DFT results

Calculations on Ce on Si's site in β-Si3N4 in P63/m with DD-RSH-CAM (remark: this charge state isn't settled) yield a distance from the Ce atom to its nearest neighbour, N (charge -2) of 2.26 Å and a displacement of the Ce atom from the lattice site (charge -2) of 2.26 Å.
Calculations on a Ce atom occupying a C lattice site (Ce_C) in silicon carbodiimide nitride in Aea2, no. 41 with DD-RSH-CAM (remark: this charge state isn't settled) yield a distance from the Ce atom to its nearest neighbour, N (charge -4) of 2.00 Å and a displacement of the Ce atom from the lattice site (charge -4) of 1.26 Å.
With DD-RSH-CAM, we obtain for a Ce atom occupying an Al lattice site (Ce_Al) in Al7BN8 in Cm, no. 8 (alloy with ordered site occupancy, 4b crystallographic site with 4 adjacent nitrogen atoms, 1.90 Å away on average) a distance from the Ce atom to its nearest neighbour, N (charge +2) of 2.13 Å, a displacement of the Ce atom from the lattice site (charge +2) of 0.26 Å, a distance from the Ce atom to its nearest neighbour, N (charge +1) of 2.14 Å, a displacement of the Ce atom from the lattice site (charge +1) of 0.16 Å, a distance from the Ce atom to its nearest neighbour, N (charge 0) of 2.20 Å and a displacement of the Ce atom from the lattice site (charge 0) of 0.14 Å.